tetragonal TaRhSr2O6 in #87 | r2SCAN+rVV10 | ΔEf: -2.81 eV atom⁻¹